Calculated properties

| formula | symmetry | system | method | remark | core-level Li 1s binding-energy shift (relative to Li on Ga's site at charge -2) [eV] | initial-state part of the Li 1s shift (relative to Li on Ga's site at charge -2) [eV] | final-state (screening) part of the Li 1s shift (relative to Li on Ga's site at charge -2) [eV] |
|---|---|---|---|---|---|---|---|
| beta-gallium(III) oxide | C2/m, no. 12 | pair made of Ca incorporated on the Ga sublattice and a Li interstitial defect, charge 0, on the Ga site with 6 O at 1.94 to 2.07 Å, atom: Li with 3 O at 1.74 to 1.80 Å and 3 Ga at 2.36 to 2.51 Å, part of the defect | r2SCAN ΔSCF | such values missed their lab check, which had only other elements | 1.54 | 2.00 | -0.46 |